Simulation summary

amorphous oxide of In and Ga in the atomic ratio 1:5, O atom (bonded to 3 Ga; 2.43 Å from the defect) at interstitial H (charge -1; as H on metal; nearest metals Ga at 1.6 Å, Ga at 1.7 Å, Ga at 2.7 Å, Ga at 3.1 Å and Ga at 3.1 Å)
functional: LAK on r²SCAN geometries
remark: such values missed their lab check; a learned potential made the glass; usually not the lowest form at this charge
electric quadrupole coupling constant C_Q of the O-17 nucleus: 6.25 MHz

amorphous oxide with a metal composition of In:Ga:Zn = 2:3:1, O atom (bonded to 1 In and 2 Ga; 3.56 Å from the defect) at an O vacancy holding one H (charge +1; as H on metal; the missing O was bonded to 1 In and 2 Ga; nearest metals Ga at 1.8 Å, In at 2.2 Å, Ga at 2.5 Å, Ga at 3.4 Å and Ga at 3.8 Å)
functional: HSE06 on r²SCAN geometries
remark: such values missed their lab check; a learned potential made the glass
electric quadrupole coupling constant C_Q of the O-17 nucleus: 5.11 MHz

amorphous Ga-Zn oxide (Ga:Zn = 1:2), O atom (bonded to 1 Ga and 2 Zn at 1.83 to 1.96 Å), defect-free, quenched sample 4
functional: r2SCAN
remark: such values missed their lab check; a learned potential made the glass
electric quadrupole coupling constant C_Q of the O-17 nucleus: 4.53 MHz
η (EFG): 0.67

amorphous Ga2O3, O atom (bonded to 3 Ga; 3.37 Å from the defect) at interstitial H (charge -1; as a hydroxyl; nearest metals Ga at 2.5 Å, Ga at 2.5 Å, Ga at 2.8 Å, Ga at 2.9 Å and Ga at 3.1 Å)
functional: HSE06 on r²SCAN geometries
remark: such values missed their lab check; a learned potential made the glass; metals trap two of the electrons
electric quadrupole coupling constant C_Q of the O-17 nucleus: 4.98 MHz

amorphous In-Ga-Zn oxide (In:Ga:Zn = 10:1:1), O atom (bonded to 3 In and 1 Zn; 3.37 Å from the defect) at an O vacancy holding one H (charge +1; as H on metal; the missing O was bonded to 4 In; nearest metals In at 2.0 Å, In at 2.5 Å, In at 2.6 Å, In at 3.4 Å and In at 4.2 Å)
functional: HSE06 on r²SCAN geometries
remark: such values missed their lab check; a learned potential made the glass
electric quadrupole coupling constant C_Q of the O-17 nucleus: 5.08 MHz

amorphous oxide with a metal composition of In:Ga:Zn = 3:1:2, O atom (bonded to 2 In, 1 Ga and 1 Zn; 2.57 Å from the defect) at an O vacancy with one H 2.8 Å away (charge -1; as H on metal; the missing O was bonded to 2 In, 1 Ga and 1 Zn; the metals nearest to the vacant site are In at 1.5 Å, In at 2.1 Å, Zn at 2.2 Å, Ga at 2.2 Å and Ga at 3.4 Å)
functional: HSE06 on r²SCAN geometries
remark: such values missed their lab check; a learned potential made the glass; metals trap two of the electrons, and in HSE06 such forms are almost never as stable as charge +1
electric quadrupole coupling constant C_Q of the O-17 nucleus: -2.64 MHz

amorphous oxide of In and Zn in the atomic ratio 5:1, O atom (bonded to 4 In at 2.05 to 2.28 Å), no defects, quench #6
functional: HSE06 on r²SCAN geometries
remark: such values missed their lab check; a learned potential made the glass
electric quadrupole coupling constant C_Q of the O-17 nucleus: 2.14 MHz

amorphous oxide with a metal composition of In:Ga:Zn = 1:3:6, O atom (bonded to 1 In, 1 Ga and 2 Zn; 3.90 Å from the defect) at interstitial H (charge +1; as a hydroxyl; nearest metals Zn at 2.5 Å, Zn at 2.5 Å, Zn at 2.6 Å, Ga at 3.1 Å and In at 3.6 Å)
functional: LAK on r²SCAN geometries
remark: such values missed their lab check; a learned potential made the glass; includes a lasting rearrangement of the glass
electric quadrupole coupling constant C_Q of the O-17 nucleus: 2.30 MHz